Simulation summary

DFT-r2SCAN run on interstitial O in a stack of amorphous Al2O3 between W(110) electrodes with 6.2 more O per nm², 3.3 Å inside the electrode from interface 1, 8.8×10¹³ per cm² (remark: one site in one model) finished: O–W bond length, the shortest bond of the O atom = 1.95 Å, net Bader charge of the O atom = -1.32 e